Calculated properties

Compound  Symmetry  Case  Theory  Remark  Result
Sr₂Ta₂O₇ (strontium pyrotantalate)  Cmcm  +3.38% shear strain between [100] and [001]  r2SCAN meta-GGA  -  strain-induced change in total energy 5.308 meV/atom; shear stress τ 3.591 GPa
B2 potassium hydride  -  +2.4% biaxial strain in the (001) plane  optPBE-vdW  without LO-TO splitting  ω_max(Γ) 366 1/cm
BaGe2Br6  C2/m  on the lattice of PbGe2Br6  evGW0@r2SCAN  -  calculated minimum direct energy gap 4.016 eV
Hf₂NbV₅S₁₂  P1  -  DD-r2SCANH+SOC  -  calculated minimum direct energy gap 1.150 eV
La₂Cr₂O₃Te₂  I4/mmm  -  DFT (PBEsol)  not the ground state; without LO-TO splitting  ω_max(Γ) 424 1/cm
Cd₂MnS₃  P6₃mc  -  SCAN+rVV10  not the ground state  directionally averaged hole effective mass (harmonic mean) 0.455 m₀; largest single-site spin moment (m_max) 4.456 μB
LuCuO₂  R3̄m  -  LDA (VWN)  -  calculated minimum direct energy gap 2.725 eV
NbRh2Al3  P4/mmm  -  r2SCAN meta-GGA  -  a 2.950 Å; c-axis lattice parameter 9.896 Å; mass density 7.321 g/cm³; mean nearest-neighbour (NN) spacing 2.612 Å
SnPt₂S₂Se₄  C2/m  -  HSE06+D3(BJ)  without LO-TO splitting  ω_max(Γ) 319 1/cm
WSe₃ (tungsten triselenide)  Pm3̄m  +2.4% biaxial strain in the (001) plane, other dimensions held  SOGGA11  doubtful  min. optical phonon freq. at Γ (imag. as negative) -82.94 1/cm
CsKIn2O2  Cm  -  HSE06 hybrid DFT  -  calculated band gap Eg 1.3 eV
Mg₃Hf₅ZrIn₃  P1̄  -  PET-OMAD-S (machine-learned potential)  -  heat of formation -0.1 eV atom⁻¹